DFT results

BeZn5S4Te2 (space group P3m1) | r2SCAN | harmonic mean of the directional hole effective masses: 0.330 m_0